DFT results

r²SCAN predicts that La$_{3}$In$_{2}$ (Immm, #71) has a formation energy per atom of -0.6 eV per atom.
r²SCAN predicts that Sr$_{12}$Ag$_{6}$Al (Im$\bar{3}$, #204) has a formation energy per atom of -0.2 eV per atom.
r²SCAN predicts that UNpIr$_{6}$ (P4/mmm, #123) has a formation energy per atom of -0.6 eV per atom.
r²SCAN predicts that Ca$_{5}$Mg (P4/mmm, #123) has a formation energy per atom of 0.0 eV per atom.
r²SCAN gives CrNi$_{2}$Ru (Pmmn, #59) a formation energy per atom of 0.1 eV per atom.
r²SCAN+rVV10 predicts that C$_{13}$H$_{14}$FNO$_{2}$S$_{2}$Si (P$\bar{1}$, #2) has a formation energy per atom of -0.1 eV per atom.
r²SCAN gives Y$_{8}$RhIn$_{3}$ (P6$_{3}$mc, #186) a formation energy per atom of -0.6 eV per atom.
r²SCAN gives Nb2Mn3Fe (C2) a formation energy per atom of 0.0 eV per atom.
r²SCAN predicts that Y2ZnIn (Fm-3m) has a formation energy per atom of -0.5 eV per atom.
r²SCAN+rVV10 gives C8H8Cu2Mo4N4O13 (P-1) a formation energy per atom of -0.9 eV per atom.
r²SCAN gives Cu$_{3}$TiTe$_{2}$S$_{2}$ (Cmm2, #35) a formation energy per atom of -0.6 eV per atom.
r²SCAN+rVV10 gives Zn₃AsBr₃ (Pm) a formation energy per atom of -0.7 eV per atom.
r²SCAN gives Sr3CaAu2 (C2/m) a formation energy per atom of -0.6 eV per atom.
r²SCAN+U predicts that Ba$_{2}$NbWO$_{6}$ (Fm$\bar{3}$m, #225) has a formation energy per atom of -3.0 eV per atom.
r²SCAN gives Y$_{2}$ZnRhO$_{6}$ (P2$_{1}$/c, #14) a formation energy per atom of -2.5 eV per atom.
r²SCAN gives InGaSn$_{3}$ (P2$_{1}$/m, #11) a formation energy per atom of 0.1 eV per atom.